BiTiO3 (space group Pnma) / r2SCAN+U+rVV10 / calculated direct gap E_g^dir 1.30 eV